formula & theory & Sb-O bond length to the leaving ligand in the reactant [Å] & total Wiberg-Mayer bond index to the leaving ligand & inverse compliance constant of the breaking bond [N/m] & Q_Bader(L), L = leaving ligand, reactant geometry [e] & non-ZPE-corrected dissociation energy to fragments in their unrelaxed geometries [kJ mol⁻¹] \\
\hline
the gas-phase reaction Sb(OH)2 → Sb(OH) + OH & PBE0-D3(BJ) & 1.963 & 0.82 & 299 & -0.63 & 339 \\
gas-phase reaction SbMe2(OSiMe3) → SbMe2 + OSiMe3 & PBE0-D3(BJ) & 1.969 & 0.72 & 298 & -0.66 & 362 \\
gas-phase reaction Sb(OiPr)3 → Sb(OiPr)2 + OiPr & PBE0-D3(BJ) & 1.959 & 0.72 & 301 & -0.64 & 333 \\